First-principles data

According to CCSD(T)//ωB97X-D3(BJ), the dissociative attachment process e + C2F5Cl → F + CF3CFCl⁻ in the gas phase (parent molecule: chloropentafluoroethane) (remark: not checked against measurements) has a thermochemical onset at 0 K of 2.88 eV. According to ωB97M-V/SMD//B3LYP-D4, the aqueous cleavage of the Si-O bond of C6H18O3Si3 (SMILES C[Si]1(C)O[Si](C)(C)[O:2][Si:1](C)(C)O1, between its mapped atoms) by OH⁻ (3 further explicit waters, etchant at 1 mol/L, associative path) (remark: this method missed its lab check; the change with temperature is unreliable) has a Δ‡G at 80 °C (greatest increase from the reactants or any preceding local minimum) of 76.1 kJ/mol and a log10 of the pseudo-first-order Eyring rate constant per bond in s⁻¹ at 80 °C and 1 mol/L etchant of 1.6. At the r²SCAN+rVV10 level, hydroxylated rutile SnO2(110), with 4.7 terminal OH and 4.7 bridging OH per nm², after replacing 0.8 OH per nm² by Cl (1.29 nm² surface cell) (remark: sensitive to the slab's thickness) shows a surface-modification-induced change in vacuum level relative to the electrostatic potential at the slab center of 0.19 eV. At the r²SCAN+rVV10 level, polar orthorhombic HfO2 (space group Pca2_1) with compensating V_O on 1.56% of O sites and Y on 6.25% of cation sites, the dopants filling adjacent cation planes normal to the b axis in turn (polarization flipped uniformly in a stress-free Hf30Y2O63 cell, Pbcm route with oxygen moving to the other side of the cation planes) shows a transition-state cell volume normalised by the number of cation sites of 32.69 Å³ and a computed band gap E_g (at the transition state) of 3.61 eV. At the LDA level, Ruddlesden-Popper Sr3Ti2O7 with 1 K for Sr and 1 Ta for Ti in 2 formula units (lowest arrangement found, stress-free, space group C2, the ideal Ruddlesden-Popper cell's axes a ≤ b) (remark: the same calculation in PBEsol on the r2SCAN+rVV10 structure missed its lab check; its symmetry isn't settled) shows an optical dielectric constant ε_opt (E ∥ a) of 5.27, a relative permittivity at optical frequencies for E ∥ b of 5.22 and a high-frequency dielectric constant along c of 4.91. According to rev-vdW-DF2//r²SCAN+rVV10, the reaction MoO2Cl2 → MoO2Cl* + Cl* at a full inhibitor layer of pyridine (bound by pyridine → C5H4N* + ½ H2; 4.5 per nm²) on bare TiN(100) (1.78 nm² cell) (remark: not checked against measurements; from a constrained structure, not a true saddle; the top may be a constrained point on the way into the layer) has a ΔE_TS (vs. separated reactants) of -0.11 eV and a ΔE_TS, inhibited minus uninhibited surface, each at its best site of 3.15 eV. According to transition-state theory on r²SCAN+rVV10, the reaction O-[C2H6ClSi]* + MoO2Cl2 → O-MoOCl2(O[C2H6ClSi])* at a full inhibitor layer of dichlorodimethylsilane (bound by SiMe2Cl2 + H* → SiC2H6Cl* + HCl; 2.8 per nm²) on amorphous SiO2 with 4.1×10¹⁴ OH/cm² (10 Pa gas pressure, 1.45 nm² cell) (remark: not checked against measurements; one patch of a glass that a learned potential made; the slab has a lower form; with estimated vibrations) has a base-10 logarithm of the Arrhenius A factor for reaction from the adsorbed precursor state in s⁻¹ at 400 °C of 11.8 and a decadic logarithm of the rate coefficient in s⁻¹ for reaction out of the adsorbed state at 400 °C of 0.6. According to r²SCAN+rVV10, the reaction H* + H* → H2(g) (recombinative desorption) at two bonded surface atoms (Si-H and C-H) on H-covered 4H-SiC(11-20) (1.07 nm² cell) has a R(H-H) in the transition-state geometry, new bond of 0.92 angstrom, a R(Si-H) in the transition-state geometry, bond broken of 1.77 angstrom, a R(C-H) in the transition-state geometry, bond broken of 1.76 angstrom and a lower bound on ν_imag at the transition state of 977 cm⁻¹. At the r²SCAN level, a Zn atom (bonded to 4 O at 1.87 to 2.11 Å) in amorphous mixed oxide of indium, gallium and zinc in the atomic proportions 1:3:6 (quenched structure 4, no defects) (remark: such values missed their lab check; a learned potential made the glass) shows a ⁶⁷Zn C_Q of -29.8 MHz and an electric-field-gradient (EFG) asymmetry η of 0.40. At the BEEF-vdW on rescaled rev-vdW-DF2 geometries level, a single arsenic atom substituted into the niobium lattice 2.2 Å beneath the (110) face (remark: the same calculation in rev-vdW-DF2 missed its lab check on pure metals) shows an energy change on replacing one niobium atom with arsenic drawn from gaseous AsH3 less 3/2 H2, the removed atom going to solid niobium of -1.16 eV and a segregation energy E_seg with respect to the same type of site at a depth of 4.6 Å (negative if this site is favoured) of 0.52 eV. According to PBEsol on r²SCAN+rVV10 geometries, a shorted capacitor of tetragonal (P4mm) BaTiO3 (001) between Rh-ended RhAl(001) electrodes (17 cation planes thick, ending in BaO, CsCl-type RhAl strained to fit the film, abrupt single-domain model) (remark: the same calculation in HSE06 missed its lab check; the electrode is strained by up to 5.7%) has a Φ_n (P pointing away from the interface) of 0.32 eV, a conduction-band offset from the electrode Fermi level (P toward the interface) of 0.41 eV, a hole injection barrier at the electrode from which the polarization points away of 1.51 eV and a hole injection barrier at the electrode to which the polarization points of 1.42 eV. At the ωB97X-D3(BJ) level, gaseous SnH3(SiMe3)⁻ (doublet, anion of: trihydrido(trimethylsilyl)tin) (remark: the ion is at best metastable) shows a minimum center–ligand bond length r(Sn–H) of 1.759 angstrom, a maximum centre-to-ligand Sn–H distance of 1.868 angstrom, a d(Sn–Si) of 2.718 angstrom, a smallest H–Sn–H bond angle of 95 deg, a maximum H-Sn-H angle of 100 deg and a θ_min(H–Sn–Si) of 97 deg.